DFT results

HSEsol run on Cs3Cu3Sb2 (C2/m) finished: theoretical density = 4.82 g/cm³, formation energy with respect to competing phases = 91 meV/atom
r2SCAN run on LaOsGe3 (I4mm) finished: theoretical density = 9.00 g/cm³, formation energy with respect to competing phases = -68 meV/atom, cohesion energy = 5.30 eV/atom, DOS at E_F = 0.38 per eV per atom
r²SCAN+rVV10 run on PtICl (Pc) finished: theoretical density = 7.35 g/cm³, cohesion energy = 3.30 eV/atom
r²SCAN+rVV10 run on TlAu2SeBr (P21/m) finished: theoretical density = 9.06 g/cm³, formation energy with respect to competing phases = 128 meV/atom, cohesion energy = 3.12 eV/atom
r2SCAN run on CsNi3Sn5 (P4mm) finished: theoretical density = 6.30 g/cm³, formation energy with respect to competing phases = 268 meV/atom, cohesion energy = 3.41 eV/atom, DOS at E_F = 0.33 per eV per atom
r²SCAN+rVV10 run on LiYCdTe3 (R3m) finished: theoretical density = 5.04 g/cm³, formation energy with respect to competing phases = 43 meV/atom, cohesion energy = 3.62 eV/atom
r2SCAN run on Zr5NiSb3 (P63/mcm) finished: theoretical density = 7.86 g/cm³, formation energy with respect to competing phases = -38 meV/atom, cohesion energy = 5.32 eV/atom, DOS at E_F = 0.68 per eV per atom
r2SCAN run on TbPd2Cd4 (I4/mmm) finished: theoretical density = 9.82 g/cm³, formation energy with respect to competing phases = 129 meV/atom, DOS at E_F = 0.44 per eV per atom
r2SCAN run on HfVN (P4/nmm) finished: theoretical density = 10.88 g/cm³, formation energy with respect to competing phases = -104 meV/atom, cohesion energy = 6.64 eV/atom, DOS at E_F = 0.33 per eV per atom
r²SCAN+U run on BiMnO3 (R3) finished: theoretical density = 8.33 g/cm³, DOS at E_F = 0.04 per eV per atom; vs measured: BiMnO3 (perovskite): density = 8.43 g/cm³ (from unit-cell volume)
r²SCAN+U+rVV10 run on Ti3VO6 (C2) finished: theoretical density = 4.49 g/cm³
r2SCAN run on Cs2Al2O(PO4)2 (P-1) finished: theoretical density = 3.48 g/cm³, formation energy with respect to competing phases = -42 meV/atom, cohesion energy = 5.52 eV/atom; vs measured: Cs2Al2O(PO4)2 (triclinic): density = 3.502 g/cm³ (single crystal, calculated from X-ray cell)